Relaxed structures from a DFT study of these cases:
- MoF6 adsorbed on Si0.5Ge0.5(100)-(2×1), with one H on each dimer atom
- the reaction MoF6 → MoF5* + F* (opening one of the surface's Si-Ge bonds) on Si0.5Ge0.5(100)-(2×1), with one H on each dimer atom
- the reaction Si-H* + MoF6 → Si-F* + MoHF5 on Si0.5Ge0.5(100)-(2×1), with one H on each dimer atom
- the reaction Ge-H* + MoF6 → Ge-F* + MoHF5 on Si0.5Ge0.5(100)-(2×1), with one H on each dimer atom
- the reaction Si-H* + MoF6 → Si-MoF5* + HF on Si0.5Ge0.5(100)-(2×1), with one H on each dimer atom
- the reaction Ge-H* + MoF6 → Ge-MoF5* + HF on Si0.5Ge0.5(100)-(2×1), with one H on each dimer atom

They can include metastable forms and reference structures, such as a clean host or a free molecule. Learned potentials proposed many of the starting structures, and made any amorphous part.

A slab (F6Ge28H24MoSi28, net moment 2 μB), relaxed in r2SCAN+rVV10 with the first 32 atoms held:
87
Lattice="11.0667 0 0 0 11.0667 0 0 0 30" pbc="T T F"
H 3.598 0.842 6.015
H 9.121 0.841 6.005
H 4.704 1.916 6.021
H 10.257 1.954 6.036
H 0.807 3.582 6.037
H 6.372 3.599 6.017
H 1.93 4.685 6.029
H 7.483 4.721 6.046
H 9.133 6.326 6.044
H 3.584 6.371 6
H 4.724 7.489 6.036
H 10.237 7.505 6.044
H 0.831 9.102 6.049
H 6.342 9.119 6.042
H 1.928 10.234 6.017
H 7.467 10.225 6.018
Ge 2.767 0 6.959
Ge 8.3 0 6.959
Si 0 2.767 6.959
Ge 5.533 2.767 6.959
Ge 2.767 5.533 6.959
Si 8.3 5.533 6.959
Si 0 8.3 6.959
Si 5.533 8.3 6.959
Si 1.383 1.383 8.343
Ge 6.917 1.383 8.343
Si 4.15 4.15 8.343
Ge 9.683 4.15 8.343
Si 1.383 6.917 8.343
Si 6.917 6.917 8.343
Ge 4.15 9.683 8.343
Ge 9.683 9.683 8.343
Si 2.727 2.807 9.674
Si 0.055 5.511 9.706
Ge 5.552 5.526 9.719
Ge 2.724 8.291 9.74
Si 8.258 8.307 9.69
Si 5.549 11.05 9.714
Ge 0.008 0.019 9.761
Ge 8.326 2.758 9.785
Ge 4.117 1.383 10.986
Ge 9.671 6.906 10.987
Si 1.373 4.126 11.137
Si 6.958 4.186 11.099
Si 1.364 9.671 11.116
Si 9.718 1.393 11.177
Ge 4.147 6.917 11.161
Ge 6.907 9.672 11.169
Ge 5.542 2.781 12.363
Si 8.326 5.583 12.408
Si 2.764 11.054 12.359
Si 0.032 2.727 12.537
Ge 11.005 8.276 12.461
Ge 8.354 0.028 12.609
Ge 2.753 5.509 12.59
Si 5.484 8.302 12.581
Si 1.461 1.291 13.817
Ge 9.648 4.182 13.84
Si 6.905 6.841 13.808
Si 4.085 9.779 13.83
Ge 6.839 1.455 13.93
Ge 4.235 4.084 13.938
Si 9.79 9.691 13.948
Ge 1.347 6.987 13.973
Si 5.002 0.465 15.096
Ge 3.27 2.182 15.128
Si 6.06 5.079 15.138
Ge 8.028 8.526 15.075
Si 0.542 10.619 15.118
Ge 7.781 3.33 15.185
Si 0.22 5.273 15.171
Ge 2.295 8.9 15.161
H 1.242 4.251 15.522
H 6.989 9.549 15.563
F 10.831 8.159 16.39
H 5.336 0.063 16.491
H 5.714 5.507 16.521
H 0.202 11.053 16.5
H 2.851 2.512 16.566
H 8.196 2.99 16.62
F 10.652 5.622 16.648
H 2.705 8.561 16.596
F 8.326 7.749 16.706
Mo 10.068 7.392 17.985
F 8.928 6.034 18.548
F 0.603 7.143 18.929
F 9.662 8.943 18.935

A slab (F6Ge28H24MoSi28), relaxed in r2SCAN+rVV10 with the first 32 atoms held:
87
Lattice="11.0667 0 0 0 11.0667 0 0 0 30" pbc="T T F"
H 3.598 0.842 6.015
H 9.121 0.841 6.005
H 4.704 1.916 6.021
H 10.257 1.954 6.036
H 0.807 3.582 6.037
H 6.372 3.599 6.017
H 1.93 4.685 6.029
H 7.483 4.721 6.046
H 9.133 6.326 6.044
H 3.584 6.371 6
H 4.724 7.489 6.036
H 10.237 7.505 6.044
H 0.831 9.102 6.049
H 6.342 9.119 6.042
H 1.928 10.234 6.017
H 7.467 10.225 6.018
Ge 2.767 0 6.959
Ge 8.3 0 6.959
Si 0 2.767 6.959
Ge 5.533 2.767 6.959
Ge 2.767 5.533 6.959
Si 8.3 5.533 6.959
Si 0 8.3 6.959
Si 5.533 8.3 6.959
Si 1.383 1.383 8.343
Ge 6.917 1.383 8.343
Si 4.15 4.15 8.343
Ge 9.683 4.15 8.343
Si 1.383 6.917 8.343
Si 6.917 6.917 8.343
Ge 4.15 9.683 8.343
Ge 9.683 9.683 8.343
Si 2.727 2.806 9.678
Si 0.05 5.514 9.71
Ge 5.533 5.533 9.724
Ge 2.751 8.278 9.749
Si 8.258 8.304 9.692
Si 5.552 11.046 9.723
Ge 11.063 0.046 9.764
Ge 8.333 2.739 9.794
Ge 4.122 1.386 10.989
Ge 9.667 6.905 10.989
Si 1.368 4.126 11.135
Si 6.931 4.161 11.062
Si 1.39 9.701 11.06
Si 9.71 1.392 11.235
Ge 4.165 6.921 11.222
Ge 6.913 9.671 11.175
Ge 5.543 2.769 12.378
Si 8.28 5.544 12.355
Ge 11.042 8.335 12.379
Si 2.769 11.057 12.355
Si 0.036 2.761 12.589
Ge 2.73 5.49 12.627
Si 5.542 8.308 12.652
Ge 8.342 11.059 12.672
Si 1.46 1.283 13.822
Ge 9.628 4.236 13.845
Si 6.996 6.838 13.844
Si 4.082 9.779 13.834
Ge 1.284 6.988 13.925
Ge 6.828 1.439 13.963
Ge 4.229 4.074 13.952
Si 9.78 9.608 13.952
Si 4.982 0.455 15.135
Si 6.065 5.084 15.122
Si 10.522 6.044 15.143
Ge 8.797 7.77 15.146
Ge 2.269 8.878 15.133
Si 0.522 10.596 15.095
Ge 3.252 2.177 15.156
Ge 7.778 3.339 15.183
F 8.306 11.059 16.279
H 5.296 0.014 16.519
H 5.713 5.508 16.507
H 10.875 5.63 16.53
H 0.226 11.032 16.484
H 2.813 2.529 16.583
H 8.22 3.043 16.616
H 8.344 8.087 16.57
H 2.682 8.525 16.568
F 6.985 1.298 18.128
F 9.624 1.314 18.096
F 9.645 9.787 18.139
Mo 8.318 0.012 18.169
F 7.008 9.777 18.151
F 8.337 0.035 20.01

A slab (FGe28H23Si28), relaxed in r2SCAN+rVV10 with the first 32 atoms held:
80
Lattice="11.0667 0 0 0 11.0667 0 0 0 30" pbc="T T F"
H 3.598 0.842 6.015
H 9.121 0.841 6.005
H 4.704 1.916 6.021
H 10.257 1.954 6.036
H 0.807 3.582 6.037
H 6.372 3.599 6.017
H 1.93 4.685 6.029
H 7.483 4.721 6.046
H 9.133 6.326 6.044
H 3.584 6.371 6
H 4.724 7.489 6.036
H 10.237 7.505 6.044
H 0.831 9.102 6.049
H 6.342 9.119 6.042
H 1.928 10.234 6.017
H 7.467 10.225 6.018
Ge 2.767 0 6.959
Ge 8.3 0 6.959
Si 0 2.767 6.959
Ge 5.533 2.767 6.959
Ge 2.767 5.533 6.959
Si 8.3 5.533 6.959
Si 0 8.3 6.959
Si 5.533 8.3 6.959
Si 1.383 1.383 8.343
Ge 6.917 1.383 8.343
Si 4.15 4.15 8.343
Ge 9.683 4.15 8.343
Si 1.383 6.917 8.343
Si 6.917 6.917 8.343
Ge 4.15 9.683 8.343
Ge 9.683 9.683 8.343
Si 2.728 2.806 9.674
Si 0.049 5.512 9.702
Ge 5.533 5.534 9.723
Ge 2.753 8.279 9.742
Si 8.258 8.301 9.686
Si 5.55 11.048 9.714
Ge 11.064 0.046 9.76
Ge 8.332 2.741 9.787
Ge 4.12 1.384 10.988
Ge 9.664 6.899 10.987
Si 1.37 4.127 11.13
Si 6.934 4.164 11.062
Si 1.395 9.702 11.055
Si 9.714 1.399 11.23
Ge 4.161 6.921 11.223
Ge 6.906 9.664 11.164
Ge 5.537 2.778 12.371
Si 8.277 5.546 12.362
Ge 11.051 8.326 12.361
Si 2.767 11.058 12.356
Si 0.044 2.762 12.574
Ge 2.723 5.494 12.613
Si 5.535 8.312 12.64
Ge 8.343 11.05 12.63
Si 1.458 1.286 13.823
Ge 9.658 4.246 13.846
Si 6.986 6.849 13.846
Si 4.075 9.776 13.839
Ge 6.819 1.406 13.932
Ge 4.215 4.078 13.948
Ge 1.282 6.989 13.926
Si 9.782 9.606 13.913
Si 4.981 0.453 15.121
Ge 7.755 3.341 15.088
Si 6.037 5.104 15.113
Si 10.524 6.058 15.144
Ge 8.796 7.786 15.126
Ge 2.26 8.877 15.124
Si 0.506 10.594 15.075
Ge 3.253 2.18 15.151
H 5.339 0.037 16.507
H 5.73 5.481 16.523
H 10.869 5.657 16.536
H 0.161 11.006 16.467
H 2.825 2.525 16.584
H 8.371 8.159 16.553
H 2.662 8.534 16.567
F 8.216 2.965 16.745

A slab (Ge28H24Si28), relaxed in r2SCAN+rVV10 with the first 32 atoms held:
80
Lattice="11.0667 0 0 0 11.0667 0 0 0 30" pbc="T T F"
H 3.598 0.842 6.015
H 9.121 0.841 6.005
H 4.704 1.916 6.021
H 10.257 1.954 6.036
H 0.807 3.582 6.037
H 6.372 3.599 6.017
H 1.93 4.685 6.029
H 7.483 4.721 6.046
H 9.133 6.326 6.044
H 3.584 6.371 6
H 4.724 7.489 6.036
H 10.237 7.505 6.044
H 0.831 9.102 6.049
H 6.342 9.119 6.042
H 1.928 10.234 6.017
H 7.467 10.225 6.018
Ge 2.767 0 6.959
Ge 8.3 0 6.959
Si 0 2.767 6.959
Ge 5.533 2.767 6.959
Ge 2.767 5.533 6.959
Si 8.3 5.533 6.959
Si 0 8.3 6.959
Si 5.533 8.3 6.959
Si 1.383 1.383 8.343
Ge 6.917 1.383 8.343
Si 4.15 4.15 8.343
Ge 9.683 4.15 8.343
Si 1.383 6.917 8.343
Si 6.917 6.917 8.343
Ge 4.15 9.683 8.343
Ge 9.683 9.683 8.343
Si 2.727 2.808 9.676
Si 0.046 5.516 9.698
Ge 5.531 5.534 9.719
Ge 2.754 8.279 9.738
Si 8.258 8.303 9.691
Si 5.552 11.044 9.721
Ge 11.062 0.047 9.76
Ge 8.335 2.738 9.783
Ge 4.12 1.388 10.994
Si 6.952 4.18 11.049
Ge 9.663 6.898 10.989
Si 1.354 4.121 11.125
Si 1.398 9.703 11.05
Si 9.71 1.397 11.232
Ge 4.169 6.93 11.217
Ge 6.902 9.657 11.183
Ge 5.592 2.768 12.358
Si 8.281 5.548 12.367
Ge 11.051 8.33 12.354
Si 2.77 11.051 12.357
Si 0.025 2.766 12.582
Ge 2.694 5.525 12.587
Ge 8.335 11.06 12.645
Si 5.544 8.286 12.665
Si 1.433 1.264 13.811
Ge 4.136 3.997 13.839
Si 4.081 9.768 13.84
Ge 9.62 4.232 13.858
Si 6.96 6.776 13.866
Ge 1.271 6.998 13.932
Si 9.773 9.598 13.908
Ge 6.84 1.454 13.963
Si 4.992 0.452 15.109
Ge 3.229 2.14 15.136
Si 10.515 6.05 15.13
Ge 8.781 7.773 15.099
Ge 2.263 8.878 15.129
Si 0.493 10.578 15.075
Ge 7.76 3.358 15.202
H 4.752 4.867 15.244
Si 6.263 5.296 15.605
H 5.332 0.049 16.504
H 10.866 5.659 16.526
H 8.371 8.149 16.532
H 0.152 11.004 16.464
H 2.821 2.562 16.554
H 8.293 2.885 16.568
H 2.659 8.53 16.572

A slab (F5Ge28H23MoSi28), relaxed in r2SCAN+rVV10 with the first 32 atoms held:
85
Lattice="11.0667 0 0 0 11.0667 0 0 0 30" pbc="T T F"
H 3.598 0.842 6.015
H 9.121 0.841 6.005
H 4.704 1.916 6.021
H 10.257 1.954 6.036
H 0.807 3.582 6.037
H 6.372 3.599 6.017
H 1.93 4.685 6.029
H 7.483 4.721 6.046
H 9.133 6.326 6.044
H 3.584 6.371 6
H 4.724 7.489 6.036
H 10.237 7.505 6.044
H 0.831 9.102 6.049
H 6.342 9.119 6.042
H 1.928 10.234 6.017
H 7.467 10.225 6.018
Ge 2.767 0 6.959
Ge 8.3 0 6.959
Si 0 2.767 6.959
Ge 5.533 2.767 6.959
Ge 2.767 5.533 6.959
Si 8.3 5.533 6.959
Si 0 8.3 6.959
Si 5.533 8.3 6.959
Si 1.383 1.383 8.343
Ge 6.917 1.383 8.343
Si 4.15 4.15 8.343
Ge 9.683 4.15 8.343
Si 1.383 6.917 8.343
Si 6.917 6.917 8.343
Ge 4.15 9.683 8.343
Ge 9.683 9.683 8.343
Si 2.725 2.81 9.677
Si 0.054 5.513 9.698
Ge 5.531 5.534 9.723
Ge 2.752 8.278 9.742
Si 8.258 8.303 9.689
Si 5.55 11.049 9.713
Ge -0.001 0.044 9.763
Ge 8.334 2.736 9.785
Ge 4.111 1.381 10.987
Ge 9.679 6.905 10.978
Si 1.368 4.133 11.136
Si 6.939 4.164 11.057
Si 1.396 9.699 11.061
Si 9.714 1.396 11.232
Ge 4.16 6.922 11.223
Ge 6.897 9.665 11.166
Si 8.305 5.537 12.341
Ge 5.556 2.76 12.364
Ge 11.059 8.319 12.373
Si 2.771 11.05 12.362
Si 0.041 2.765 12.575
Ge 2.717 5.511 12.626
Si 5.522 8.316 12.642
Ge 8.335 11.047 12.632
Si 1.453 1.284 13.81
Si 7.01 6.854 13.794
Ge 6.826 1.414 13.944
Ge 4.187 4.049 13.932
Ge 9.648 4.238 13.853
Si 9.769 9.599 13.909
Si 4.066 9.772 13.864
Ge 1.285 6.999 13.964
Si 6.13 5.039 14.984
Si 4.986 0.452 15.134
Ge 8.794 7.771 15.13
Si 0.483 10.606 15.065
Ge 3.241 2.161 15.161
Ge 7.809 3.285 15.157
Si 10.524 6.044 15.157
Ge 2.24 8.902 15.16
F 4.493 6.989 15.765
H 0.124 11.041 16.447
H 5.346 0.043 16.521
H 8.331 8.144 16.543
H 2.78 2.529 16.572
H 8.174 2.995 16.617
H 10.85 5.639 16.553
H 2.59 8.611 16.621
F 3.055 5.339 17.054
Mo 4.882 5.701 17.093
F 4.983 3.883 17.458
F 6.58 5.676 17.869
F 4.705 7.194 18.175

A slab (F6Ge28H24MoSi28), relaxed in r2SCAN+rVV10 with the first 32 atoms held:
87
Lattice="11.0667 0 0 0 11.0667 0 0 0 30" pbc="T T F"
H 3.598 0.842 6.015
H 9.121 0.841 6.005
H 4.704 1.916 6.021
H 10.257 1.954 6.036
H 0.807 3.582 6.037
H 6.372 3.599 6.017
H 1.93 4.685 6.029
H 7.483 4.721 6.046
H 9.133 6.326 6.044
H 3.584 6.371 6
H 4.724 7.489 6.036
H 10.237 7.505 6.044
H 0.831 9.102 6.049
H 6.342 9.119 6.042
H 1.928 10.234 6.017
H 7.467 10.225 6.018
Ge 2.767 0 6.959
Ge 8.3 0 6.959
Si 0 2.767 6.959
Ge 5.533 2.767 6.959
Ge 2.767 5.533 6.959
Si 8.3 5.533 6.959
Si 0 8.3 6.959
Si 5.533 8.3 6.959
Si 1.383 1.383 8.343
Ge 6.917 1.383 8.343
Si 4.15 4.15 8.343
Ge 9.683 4.15 8.343
Si 1.383 6.917 8.343
Si 6.917 6.917 8.343
Ge 4.15 9.683 8.343
Ge 9.683 9.683 8.343
Si 2.723 2.806 9.678
Si 0.05 5.51 9.711
Ge 5.535 5.534 9.724
Ge 2.753 8.28 9.749
Si 8.258 8.301 9.691
Si 5.547 11.047 9.723
Ge 11.065 0.048 9.764
Ge 8.336 2.741 9.794
Ge 4.112 1.382 10.989
Ge 9.663 6.895 10.989
Si 1.363 4.121 11.14
Si 6.938 4.166 11.061
Si 1.397 9.708 11.059
Si 9.721 1.403 11.235
Ge 4.164 6.919 11.221
Ge 6.908 9.665 11.17
Ge 5.536 2.776 12.359
Si 8.285 5.538 12.374
Ge 11.052 8.325 12.359
Si 2.76 11.064 12.375
Si 0.038 2.764 12.617
Ge 2.728 5.487 12.623
Ge 8.345 11.06 12.645
Si 5.539 8.305 12.654
Si 4.081 9.775 13.84
Si 1.459 1.289 13.863
Ge 6.829 1.442 13.922
Ge 4.228 4.07 13.942
Ge 9.631 4.237 13.884
Si 6.992 6.838 13.852
Ge 1.282 6.986 13.917
Si 9.786 9.606 13.911
Si 5 0.458 15.118
Si 6.057 5.077 15.12
Ge 8.8 7.788 15.132
Ge 2.263 8.87 15.132
Si 0.507 10.58 15.096
Ge 3.273 2.181 15.168
Ge 7.76 3.323 15.18
Si 10.527 6.063 15.157
F 0.005 2.767 16.355
H 5.371 0.039 16.5
H 5.697 5.492 16.506
H 0.138 10.936 16.49
H 2.91 2.557 16.602
H 8.111 2.945 16.618
H 10.902 5.714 16.551
H 8.371 8.173 16.553
H 2.668 8.51 16.568
F 1.282 1.439 18.233
F 9.714 1.494 18.174
Mo 11.053 2.762 18.242
F 1.327 4.029 18.204
F 9.757 4.083 18.215
F 11.036 2.759 20.084

A slab (F5Ge28H23MoSi28), relaxed in r2SCAN+rVV10 with the first 32 atoms held:
85
Lattice="11.0667 0 0 0 11.0667 0 0 0 30" pbc="T T F"
H 3.598 0.842 6.015
H 9.121 0.841 6.005
H 4.704 1.916 6.021
H 10.257 1.954 6.036
H 0.807 3.582 6.037
H 6.372 3.599 6.017
H 1.93 4.685 6.029
H 7.483 4.721 6.046
H 9.133 6.326 6.044
H 3.584 6.371 6
H 4.724 7.489 6.036
H 10.237 7.505 6.044
H 0.831 9.102 6.049
H 6.342 9.119 6.042
H 1.928 10.234 6.017
H 7.467 10.225 6.018
Ge 2.767 0 6.959
Ge 8.3 0 6.959
Si 0 2.767 6.959
Ge 5.533 2.767 6.959
Ge 2.767 5.533 6.959
Si 8.3 5.533 6.959
Si 0 8.3 6.959
Si 5.533 8.3 6.959
Si 1.383 1.383 8.343
Ge 6.917 1.383 8.343
Si 4.15 4.15 8.343
Ge 9.683 4.15 8.343
Si 1.383 6.917 8.343
Si 6.917 6.917 8.343
Ge 4.15 9.683 8.343
Ge 9.683 9.683 8.343
Si 2.721 2.806 9.67
Si 0.049 5.511 9.705
Ge 5.534 5.535 9.721
Ge 2.753 8.279 9.744
Si 8.258 8.301 9.686
Si 5.551 11.047 9.715
Ge 11.065 0.047 9.76
Ge 8.334 2.74 9.79
Ge 4.108 1.38 10.977
Ge 9.668 6.903 10.99
Si 1.365 4.122 11.134
Si 6.933 4.163 11.061
Si 1.393 9.705 11.057
Si 9.717 1.397 11.234
Ge 4.167 6.921 11.222
Ge 6.916 9.669 11.166
Ge 5.518 2.779 12.353
Si 8.27 5.55 12.365
Ge 11.046 8.337 12.365
Si 2.765 11.06 12.36
Si 0.043 2.75 12.593
Ge 2.725 5.489 12.603
Si 5.546 8.317 12.635
Ge 8.357 11.048 12.644
Si 1.465 1.279 13.847
Si 4.091 9.781 13.827
Ge 6.81 1.414 13.899
Ge 4.208 4.074 13.943
Ge 9.663 4.258 13.853
Si 6.998 6.863 13.852
Ge 1.288 6.986 13.9
Si 9.794 9.61 13.944
Si 4.992 0.456 15.123
Ge 7.699 3.352 15.066
Si 6.023 5.122 15.102
Ge 8.81 7.783 15.148
Ge 2.29 8.854 15.104
Si 0.544 10.568 15.1
Ge 3.26 2.179 15.166
Si 10.547 6.065 15.152
F 9.255 1.241 16.298
H 5.354 0.018 16.498
H 5.714 5.487 16.513
H 10.958 5.67 16.524
H 2.697 8.493 16.541
H 0.281 10.925 16.518
H 2.837 2.533 16.597
H 8.376 8.146 16.573
Mo 8.833 2.745 17.328
F 10.674 2.956 17.269
F 8.711 4.613 17.327
F 7.271 1.761 17.591
F 8.658 3.006 19.151

A slab (F5Ge28H23MoSi28), relaxed in r2SCAN+rVV10 with the first 32 atoms held:
85
Lattice="11.0667 0 0 0 11.0667 0 0 0 30" pbc="T T F"
H 3.598 0.842 6.015
H 9.121 0.841 6.005
H 4.704 1.916 6.021
H 10.257 1.954 6.036
H 0.807 3.582 6.037
H 6.372 3.599 6.016
H 1.93 4.685 6.029
H 7.483 4.721 6.046
H 9.133 6.326 6.044
H 3.584 6.371 6
H 4.724 7.488 6.036
H 10.237 7.505 6.044
H 0.831 9.102 6.049
H 6.342 9.119 6.042
H 1.928 10.234 6.016
H 7.467 10.225 6.018
Ge 2.767 0 6.959
Ge 8.3 0 6.959
Si 0 2.767 6.959
Ge 5.533 2.767 6.959
Ge 2.767 5.533 6.959
Si 8.3 5.533 6.959
Si 0 8.3 6.959
Si 5.533 8.3 6.959
Si 1.383 1.383 8.343
Ge 6.917 1.383 8.343
Si 4.15 4.15 8.343
Ge 9.683 4.15 8.343
Si 1.383 6.917 8.343
Si 6.917 6.917 8.343
Ge 4.15 9.683 8.343
Ge 9.683 9.683 8.343
Si 2.727 2.806 9.672
Si 0.05 5.511 9.705
Ge 5.529 5.535 9.719
Ge 2.752 8.279 9.745
Si 8.259 8.307 9.683
Si 5.553 11.047 9.717
Ge 11.065 0.043 9.76
Ge 8.334 2.738 9.79
Ge 4.114 1.378 10.987
Ge 9.67 6.914 10.98
Si 1.367 4.118 11.131
Si 6.934 4.168 11.056
Si 1.392 9.702 11.061
Si 9.717 1.394 11.232
Ge 4.161 6.918 11.224
Ge 6.913 9.666 11.17
Si 8.27 5.568 12.341
Ge 5.526 2.792 12.365
Ge 11.048 8.331 12.374
Si 2.76 11.06 12.363
Si 0.049 2.746 12.581
Ge 2.72 5.485 12.61
Si 5.54 8.311 12.637
Ge 8.36 11.046 12.648
Ge 9.65 4.257 13.794
Si 6.988 6.852 13.848
Si 4.08 9.772 13.824
Si 1.456 1.271 13.852
Ge 6.808 1.4 13.914
Ge 1.28 6.973 13.922
Si 9.791 9.603 13.95
Ge 4.203 4.07 13.957
Ge 7.757 3.39 15.045
Si 4.982 0.441 15.127
Si 6.022 5.109 15.113
Si 10.514 6.043 15.137
Ge 8.794 7.779 15.145
Ge 2.282 8.85 15.114
Si 0.534 10.563 15.112
Ge 3.255 2.169 15.17
F 9.784 1.778 15.856
H 5.725 5.484 16.524
H 10.857 5.606 16.52
H 2.704 8.493 16.547
H 0.258 10.906 16.531
H 5.347 11.053 16.494
H 2.836 2.523 16.601
H 8.365 8.136 16.572
F 8.11 0.245 17.01
Mo 8.459 2.07 17.166
F 6.64 2.145 17.518
F 8.427 3.74 17.994
F 9.915 1.828 18.285

A slab (F6Ge28H24MoSi28), relaxed in r2SCAN+rVV10 with the first 32 atoms held:
87
Lattice="11.0667 0 0 0 11.0667 0 0 0 30" pbc="T T F"
H 3.598 0.842 6.015
H 9.121 0.841 6.005
H 4.704 1.916 6.021
H 10.257 1.954 6.036
H 0.807 3.582 6.037
H 6.372 3.599 6.017
H 1.93 4.685 6.029
H 7.483 4.721 6.046
H 9.133 6.326 6.044
H 3.584 6.371 6
H 4.724 7.489 6.036
H 10.237 7.505 6.044
H 0.831 9.102 6.049
H 6.342 9.119 6.042
H 1.928 10.234 6.017
H 7.467 10.225 6.018
Ge 2.767 0 6.959
Ge 8.3 0 6.959
Si 0 2.767 6.959
Ge 5.533 2.767 6.959
Ge 2.767 5.533 6.959
Si 8.3 5.533 6.959
Si 0 8.3 6.959
Si 5.533 8.3 6.959
Si 1.383 1.383 8.343
Ge 6.917 1.383 8.343
Si 4.15 4.15 8.343
Ge 9.683 4.15 8.343
Si 1.383 6.917 8.343
Si 6.917 6.917 8.343
Ge 4.15 9.683 8.343
Ge 9.683 9.683 8.343
Si 2.725 2.804 9.678
Si 0.048 5.513 9.71
Ge 5.534 5.536 9.725
Ge 2.756 8.278 9.749
Si 8.256 8.302 9.692
Si 5.549 11.044 9.723
Ge 0 0.046 9.764
Ge 8.332 2.744 9.794
Ge 4.115 1.379 10.989
Ge 9.659 6.898 10.99
Si 1.369 4.127 11.134
Si 6.935 4.17 11.063
Si 1.401 9.705 11.058
Si 9.715 1.397 11.229
Ge 4.171 6.926 11.227
Ge 6.9 9.659 11.176
Ge 5.535 2.776 12.36
Si 8.272 5.551 12.377
Ge 11.052 8.325 12.357
Si 2.775 11.05 12.375
Si 0.037 2.765 12.592
Ge 2.732 5.493 12.623
Ge 8.339 11.055 12.645
Si 5.539 8.305 12.68
Si 1.459 1.287 13.828
Ge 6.824 1.438 13.923
Ge 4.231 4.075 13.942
Ge 9.631 4.238 13.854
Si 6.991 6.839 13.886
Ge 1.286 6.991 13.916
Si 9.783 9.603 13.909
Si 4.081 9.774 13.873
Si 4.994 0.473 15.135
Si 6.06 5.064 15.137
Si 10.53 6.053 15.142
Ge 8.813 7.787 15.144
Ge 2.249 8.875 15.146
Si 0.502 10.593 15.079
Ge 3.257 2.187 15.153
Ge 7.774 3.319 15.169
F 5.51 8.296 16.357
H 5.378 0.119 16.524
H 5.685 5.415 16.53
H 10.891 5.649 16.53
H 0.143 11.008 16.465
H 2.827 2.546 16.581
H 8.189 2.956 16.601
H 8.448 8.186 16.571
H 2.59 8.499 16.587
F 4.21 7.023 18.214
F 6.849 7.005 18.215
Mo 5.534 8.308 18.245
F 4.219 9.612 18.237
F 6.856 9.594 18.167
F 5.558 8.32 20.086

A slab (Ge28H24Si28), relaxed in r2SCAN+rVV10 with the first 32 atoms held:
80
Lattice="11.0667 0 0 0 11.0667 0 0 0 30" pbc="T T F"
H 3.598 0.842 6.015
H 9.121 0.841 6.006
H 4.704 1.916 6.021
H 10.257 1.954 6.036
H 0.807 3.582 6.037
H 6.372 3.599 6.017
H 1.93 4.685 6.029
H 7.483 4.721 6.046
H 9.133 6.326 6.044
H 3.584 6.371 6
H 4.724 7.488 6.036
H 10.237 7.505 6.044
H 0.831 9.102 6.049
H 6.342 9.119 6.042
H 1.928 10.234 6.017
H 7.467 10.225 6.018
Ge 2.767 0 6.959
Ge 8.3 0 6.959
Si 0 2.767 6.959
Ge 5.533 2.767 6.959
Ge 2.767 5.533 6.959
Si 8.3 5.533 6.959
Si 0 8.3 6.959
Si 5.533 8.3 6.959
Si 1.383 1.383 8.343
Ge 6.917 1.383 8.343
Si 4.15 4.15 8.343
Ge 9.683 4.15 8.343
Si 1.383 6.917 8.343
Si 6.917 6.917 8.343
Ge 4.15 9.683 8.343
Ge 9.683 9.683 8.343
Si 2.722 2.808 9.678
Si 0.051 5.511 9.713
Ge 5.532 5.535 9.719
Ge 2.754 8.277 9.739
Si 8.259 8.299 9.688
Si 5.546 11.052 9.708
Ge 11.063 0.048 9.76
Ge 8.335 2.741 9.785
Ge 4.116 1.382 10.984
Ge 9.655 6.895 11.002
Si 1.395 9.699 11.049
Si 6.916 4.146 11.052
Si 9.719 1.406 11.23
Si 1.376 4.132 11.151
Ge 4.155 6.911 11.22
Ge 6.918 9.682 11.153
Si 2.761 11.059 12.349
Ge 5.536 2.761 12.367
Si 8.266 5.501 12.366
Ge 11.062 8.321 12.361
Ge 8.344 0.003 12.632
Si 0.032 2.773 12.592
Ge 2.753 5.479 12.645
Si 5.515 8.342 12.608
Si 1.47 1.3 13.821
Si 7.071 6.96 13.752
Si 4.072 9.787 13.838
Ge 6.836 1.438 13.936
Ge 9.606 4.231 13.881
Ge 1.293 6.984 13.929
Si 9.814 9.641 13.896
Ge 4.304 4.097 13.966
H 6.247 6.323 15.016
Si 4.995 0.46 15.104
Ge 3.275 2.196 15.122
Si 10.523 6.057 15.132
Ge 8.842 7.829 15.109
Ge 2.267 8.876 15.126
Si 0.531 10.61 15.075
Ge 7.74 3.324 15.202
Si 5.846 4.864 15.683
H 5.342 0.037 16.493
H 10.849 5.677 16.537
H 8.331 8.179 16.512
H 0.17 11.014 16.465
H 2.844 2.521 16.562
H 8.287 2.845 16.562
H 2.674 8.539 16.569
